C40 tantalum digermanide, applied [0001]–[1-100] shear of +2.25%
functional: DFT (PBEsol)
lowest optical phonon at the zone centre (negative if imaginary): 71.88 cm⁻¹

S1 Sc3 Se2 (No. 71), +2% [001] uniaxial strain
functional: HSE12s
computed band gap: 0.00 eV

MgZrCo4 (F-43m)
functional: MACE-MPA-0 (machine-learned potential)
volume: 13.6 Å³ per atom

Ga4 S1 Sb2 Sn1 (No. 121)
functional: DFT (PBEsol)
remark: without LO-TO splitting
highest zone-center phonon frequency: 244 cm⁻¹